LiHfIrGe (F-43m) / DFT-PBEsol / elastic modulus C44: 107.4 GPa / ν_VRH: 0.303 / longitudinal acoustic velocity (polycrystalline average): 4.598 km s⁻¹ / polycrystalline transverse sound velocity: 2.442 km s⁻¹ / Debye temperature from elastic constants: 330.3 K
rhombohedral Cu2NiSr (R3m) / PET-OMat-S (machine-learned potential) / elastic modulus C44: 12.97 GPa / ν_VRH: 0.308 / longitudinal acoustic velocity (polycrystalline average): 4.032 km s⁻¹ / polycrystalline transverse sound velocity: 2.125 km s⁻¹ / Debye temperature from elastic constants: 263.0 K
tetragonal Bi3O4I (P4/mmm) / SevenNet-0 (machine-learned potential) / elastic modulus C44: 11.44 GPa / ν_VRH: 0.306 / longitudinal acoustic velocity (polycrystalline average): 3.029 km s⁻¹ / polycrystalline transverse sound velocity: 1.602 km s⁻¹ / Debye temperature from elastic constants: 196.9 K
tetragonal Zn3YCa2 (P4/mmm) / PET-MAD-S 1.6 (machine-learned potential) / elastic modulus C44: 33.22 GPa / ν_VRH: 0.230 / longitudinal acoustic velocity (polycrystalline average): 4.386 km s⁻¹ / polycrystalline transverse sound velocity: 2.599 km s⁻¹ / Debye temperature from elastic constants: 298.1 K
tetragonal Zn2BeS2Se (I-4m2) / PET-OMAD-S+D3(BJ) (machine-learned potential) / elastic modulus C44: 46.74 GPa / ν_VRH: 0.303 / longitudinal acoustic velocity (polycrystalline average): 5.467 km s⁻¹ / polycrystalline transverse sound velocity: 2.905 km s⁻¹ / Debye temperature from elastic constants: 369.7 K
cubic Co4RhNb (F-43m) / DFT-PBEsol / elastic modulus C44: 101.0 GPa / maximum local spin moment: 1.397 μB / ν_VRH: 0.320 / longitudinal acoustic velocity (polycrystalline average): 6.099 km s⁻¹ / polycrystalline transverse sound velocity: 3.139 km s⁻¹ / Debye temperature from elastic constants: 457.6 K
Mg3PdAl3Ge2 (P-62m) / PET-MAD-S 1.6 (machine-learned potential) / elastic modulus C44: 36.25 GPa / ν_VRH: 0.282 / longitudinal acoustic velocity (polycrystalline average): 5.261 km s⁻¹ / polycrystalline transverse sound velocity: 2.900 km s⁻¹ / Debye temperature from elastic constants: 370.5 K
rhombohedral InCsS2 (R-3m) / MACE-MPA-0 (machine-learned potential) / elastic modulus C44: 19.28 GPa / ν_VRH: 0.303 / longitudinal acoustic velocity (polycrystalline average): 3.870 km s⁻¹ / polycrystalline transverse sound velocity: 2.056 km s⁻¹ / Debye temperature from elastic constants: 226.0 K
cubic IrTaSi (F-43m) / BEEF-vdW / elastic modulus C44: 103.5 GPa / ν_VRH: 0.326 / longitudinal acoustic velocity (polycrystalline average): 5.030 km s⁻¹ / polycrystalline transverse sound velocity: 2.554 km s⁻¹ / Debye temperature from elastic constants: 327.9 K
cubic Ga2IrLi (Fm-3m) / DFT-PBEsol / elastic modulus C44: 89.05 GPa / ν_VRH: 0.359
hexagonal Ga3Pd2Sr (P6/mmm) / PET-OMat-S (machine-learned potential) / elastic modulus C44: 37.81 GPa / ν_VRH: 0.299 / longitudinal acoustic velocity (polycrystalline average): 4.233 km s⁻¹ / polycrystalline transverse sound velocity: 2.268 km s⁻¹ / Debye temperature from elastic constants: 281.0 K
rhombohedral InYSe2 (R-3m) / SevenNet-l3i5 (machine-learned potential) / elastic modulus C44: 6.48 GPa / ν_VRH: 0.338 / longitudinal acoustic velocity (polycrystalline average): 2.928 km s⁻¹ / polycrystalline transverse sound velocity: 1.450 km s⁻¹ / Debye temperature from elastic constants: 156.3 K
tetragonal GaLiSe2 (I-42d) / MACE-MPA-0+D3(BJ) (machine-learned potential) / elastic modulus C44: 29.83 GPa / highest zone-center phonon frequency of the computed cell: 379.6 cm⁻¹ / ν_VRH: 0.300 / longitudinal acoustic velocity (polycrystalline average): 3.952 km s⁻¹ / polycrystalline transverse sound velocity: 2.112 km s⁻¹ / Debye temperature from elastic constants: 247.6 K
Zn6S3Se2Te (R3m) / Stillinger-Weber (force field) / elastic modulus C44: 28.40 GPa / ν_VRH: 0.332 / longitudinal acoustic velocity (polycrystalline average): 5.383 km s⁻¹ / polycrystalline transverse sound velocity: 2.698 km s⁻¹ / Debye temperature from elastic constants: 319.2 K
Mg4AsSe2Cl (I4/mmm) / PBE0 / elastic modulus C44: 36.64 GPa / highest zone-center phonon frequency of the computed cell: 279.5 cm⁻¹ / ν_VRH: 0.241 / longitudinal acoustic velocity (polycrystalline average): 5.212 km s⁻¹ / polycrystalline transverse sound velocity: 3.046 km s⁻¹ / Debye temperature from elastic constants: 366.5 K
Ta3W3N4 (P4mm) / PET-OMat-S (machine-learned potential) / elastic modulus C44: 117.4 GPa / ν_VRH: 0.296 / longitudinal acoustic velocity (polycrystalline average): 5.741 km s⁻¹ / polycrystalline transverse sound velocity: 3.088 km s⁻¹ / Debye temperature from elastic constants: 449.8 K
Be3CdZn2S6 (P3m1) / PET-OMat-S (machine-learned potential) / elastic modulus C44: 30.37 GPa / ν_VRH: 0.284 / longitudinal acoustic velocity (polycrystalline average): 5.859 km s⁻¹ / polycrystalline transverse sound velocity: 3.216 km s⁻¹ / Debye temperature from elastic constants: 406.2 K
tetragonal BiAg3Se4 (I-42m) / PET-OMAD-S (machine-learned potential) / elastic modulus C44: 15.00 GPa / ν_VRH: 0.412 / longitudinal acoustic velocity (polycrystalline average): 3.177 km s⁻¹ / polycrystalline transverse sound velocity: 1.227 km s⁻¹ / Debye temperature from elastic constants: 137.6 K
cubic Sn3P4 (P-43m) / DFT-PBEsol / elastic modulus C44: 37.97 GPa / ν_VRH: 0.223 / longitudinal acoustic velocity (polycrystalline average): 4.170 km s⁻¹ / polycrystalline transverse sound velocity: 2.490 km s⁻¹ / Debye temperature from elastic constants: 283.7 K
tetragonal PtCo2Ni (P4/mmm) / SevenNet-l3i5 (machine-learned potential) / elastic modulus C44: 113.3 GPa / ν_VRH: 0.314 / longitudinal acoustic velocity (polycrystalline average): 5.289 km s⁻¹ / polycrystalline transverse sound velocity: 2.753 km s⁻¹ / Debye temperature from elastic constants: 398.5 K
trigonal La3N2S (P-3m1) / MACE-MPA-0 (machine-learned potential) / elastic modulus C44: 55.38 GPa / ν_VRH: 0.286 / longitudinal acoustic velocity (polycrystalline average): 5.038 km s⁻¹ / polycrystalline transverse sound velocity: 2.757 km s⁻¹ / Debye temperature from elastic constants: 332.7 K
Cd2GaBiO6 (R3) / DFT-PBEsol / elastic modulus C44: 56.18 GPa / ν_VRH: 0.319 / longitudinal acoustic velocity (polycrystalline average): 5.273 km s⁻¹ / polycrystalline transverse sound velocity: 2.719 km s⁻¹ / Debye temperature from elastic constants: 393.4 K
HgZn7S4Se4 (P3m1) / Stillinger-Weber (force field) / elastic modulus C44: 29.01 GPa / ν_VRH: 0.332 / longitudinal acoustic velocity (polycrystalline average): 4.716 km s⁻¹ / polycrystalline transverse sound velocity: 2.368 km s⁻¹ / Debye temperature from elastic constants: 282.5 K
rhombohedral Ga3InAsSb3 (R3m) / PET-OMat-S (machine-learned potential) / elastic modulus C44: 22.04 GPa / ν_VRH: 0.265 / Vickers hardness predicted by an empirical model: 3.624 GPa / longitudinal acoustic velocity (polycrystalline average): 3.775 km s⁻¹ / polycrystalline transverse sound velocity: 2.134 km s⁻¹ / Debye temperature from elastic constants: 227.2 K